DFT results

N substitutional at the S site of freestanding single-layer 1T-PtS₂ by r²SCAN+rVV10 (remark: such values missed their lab check) -> donor level (+/0) above Ev -0.19 eV, donor level (+/0) below Ec 2.25 eV, (+1/0) transition level referenced to vacuum -6.87 eV, acceptor level (0/-) above Ev 1.84 eV, acceptor level (0/-) below Ec 0.22 eV, (0/-1) transition level referenced to vacuum -4.83 eV